Computed values

| crystal | space group | case | method | result | lab value |
|---|---|---|---|---|---|
| Au₂DyIn | Fm3̄m | - | GGA-PBE | shear elastic modulus 22 GPa; Young's modulus (Y) 61 GPa | - |
| NaHSO<sub>4</sub> | P1 | - | PBEsol, harmonic | lowest zone-centre optic phonon wavenumber calculated with PBEsol (negative when imaginary) 75 1/cm; highest zone-centre vibrational frequency in PBEsol neglecting LO–TO splitting 2545 1/cm; lowest phonon frequency at cell-doubling q-points (PBEsol, negative if imaginary) -28 1/cm; PBEsol frequency of the most unstable phonon mode (negative, or 0 if no mode is unstable) -28 1/cm; maximum phonon frequency (PBEsol) 2719 1/cm | - |
| TlBa<sub>2</sub>CuO<sub>5</sub> (Tl-1201) | - | - | r²SCAN | E<sub>form</sub> -1.70 eV/atom | - |
| Ca3Fe3O8 | Cm | - | r²SCAN+U | density 4.22 g cm⁻³; decomposition energy (negative if stable) 31 meV per atom | - |
| SmMg2Cu | Cmcm | - | r²SCAN | density 4.95 g cm⁻³; decomposition energy (negative if stable) -6 meV per atom; electronic DOS g(E<sub>F</sub>) 0.53 per eV per atom | - |
| Bi<sub>3</sub>GaO<sub>6</sub> | R3 | - | r²SCAN+rVV10 | volume 14.3 Å³/atom | - |
| Pd<sub>2</sub>Au<sub>7</sub>In<sub>3</sub> | P4/mmm | - | r²SCAN | volume 17.8 Å³/atom | - |
| Hg<sub>3</sub>AsS<sub>4</sub>Cl | P6<sub>3</sub>mc | - | GGA-PBE | E<sub>form</sub> -0.25 eV/atom | - |
| double perovskite Ba₂CoWO₆ | - | - | PBEsol+DMFT at 600 K | magnetic-ion share of the DOS at whichever edge of that gap has the smaller share 4 % | - |
| Ta<sub>2</sub>VFe<sub>3</sub>Sb<sub>3</sub> | Imm2 | - | r²SCAN+rVV10 | calculated E<sub>g</sub> 0.79 eV | - |
| Nb<sub>3</sub>TeBr<sub>4</sub>Cl<sub>3</sub> | P3m1 | - | r²SCAN+rVV10 | volume 26.2 Å³/atom | - |
| YScSe<sub>3</sub> | Pnma | - | r²SCAN | volume 24.3 Å³/atom | - |
| LiV<sub>2</sub>H<sub>4</sub> | C2/m | no spin | r²SCAN | volume 7.3 Å³/atom | - |
| Tl3SbS3 | R3m | start: r²SCAN | GW (G₀W₀@r²SCAN) | calculated E<sub>g</sub> 2.17 eV | band gap 1.48 eV (direct) |
| NaMn<sub>2</sub>SbTe | I4<sub>1</sub>md | - | HSE | largest atomic magnetic moment 4.42 Bohr magnetons; saturation magnetization 0.00 T; min(E<sub>non</sub>-FM) − E<sub>FM</sub> -239 meV per magnetic atom | - |
| Zr<sub>3</sub>Pd<sub>4</sub>Cd | Im-3m | - | r²SCAN | bulk modulus B<sub>0</sub> 144 GPa | - |